{"formula": "α-cristobalite SiO2(101) with 2.4 OSiMe3 and 2.4 OH per nm²", "case": "F atom (bonded to Si of the surface) of reacted SF4 (split into CH3F3S (with CH3 from the slab, with no bond to the surface) and F (on Si)), coverage 0.61 per nm²", "xc": "PBEsol ΔSCF on r2SCAN+rVV10 geometries", "remark": "not checked against measurements; one of several forms of this termination; other products may be lower", "ΔBE F 1s vs. gaseous SF4 reference averaged over 4 F atoms bonded to S [eV]": -2.88}
{"formula": "hydroxylated m-HfO2(-111) termination (per nm²: 2.3 terminal OH, 2.3 μ-OH, 2.3 H2O)", "case": "F atom (in C4F5; bonded to C; F-C 1.31 Å; one of 2 alike) of reacted hexafluorobutadiene (split into F (on Hf) and C4F5 (on O)), coverage 0.76 per nm²", "xc": "r2SCAN ΔSCF on r2SCAN+rVV10 geometries", "remark": "not checked against measurements; other products may be lower", "F 1s binding energy shift with respect to the F–C (1.31 Å) F of the free C4F6 molecule [eV]": -1.78, "initial-state part of the F 1s shift (relative to F bonded to C in gaseous C4F6, F-C 1.31 Å) [eV]": -0.88, "final-state (screening) part of the F 1s shift (relative to F bonded to C in gaseous C4F6, F-C 1.31 Å) [eV]": -0.90}
{"formula": "clean α-Al2O3(0001)", "case": "F atom (bonded to C; one of 2 alike) of intact adsorbed CF2, coverage 0.73 per nm²", "xc": "HSE06 ΔSCF on r2SCAN+rVV10 geometries", "remark": "not checked against measurements; at best metastable, as a reacted form is lower; less sure, as electrons probably drifted into a level that the hole pulls down", "F 1s core-electron binding energy shift (ΔCEBE) relative to F bound to C in an isolated CF2 molecule [eV]": -1.75}